Simulation summary

## YPd5Au2 [Pbam]
r2SCAN results
real part of the relative permittivity at 633 nm: -4.8
imaginary permittivity ε″ at 633 nm: 19

## Ca2Pd4SnSi3 [P-4m2]
r2SCAN results
real part of the relative permittivity at 633 nm: -12
imaginary permittivity ε″ at 633 nm: 12

## Sc2MgZr2 [P-3m1]
r2SCAN results
real part of the relative permittivity at 633 nm: -3.8
imaginary permittivity ε″ at 633 nm: 21

## Nb3Cr8Al [R3m]
r2SCAN results
real part of the relative permittivity at 633 nm: 6.2
imaginary permittivity ε″ at 633 nm: 45